Calculated properties

| compound | symmetry | system | functional | remark | E<sub>vac</sub> − E<sub>CBM</sub> (semilocal DFT) [eV] | semi-local DFT ionization potential (IP) [eV] |
|---|---|---|---|---|---|---|
| rubidium mercury tin telluride (Rb₂HgSnTe₄) | I4̄2m | (110) facet | r²SCAN+rVV10 | about 2.0 eV more on a face of like energy | 2.55 | 3.32 |